Q: What does LAK on r2SCAN geometries give for a Ga atom (bonded to 4 O; 3.24 Å from the defect) at an O vacancy holding one H (charge -1; as H on metal; the missing O was bonded to 3 Ga; nearest metals Ga at 1.9 Å, Ga at 1.9 Å, Ga at 2.0 Å, Ga at 2.6 Å and Ga at 3.2 Å) in non-crystalline Ga2O3 (remark: such values missed their lab check; a learned potential made the glass; metals trap two of the electrons)?
A: The quadrupole coupling C_Q of ⁷¹Ga is 6.8 MHz.

Task: estimate the r2SCAN with semicore states result for a Ga atom (bonded to 4 O at 1.81 to 1.92 Å) in non-crystalline In–Ga–Zn oxide with [In]:[Ga]:[Zn] = 1:2:1 (melt-quench model no. 7, without defects) (remark: such values missed their lab check; a learned potential made the glass; the sign means little, as η is near 1).
Answer: quadrupole coupling C_Q of ⁷¹Ga -18.7 MHz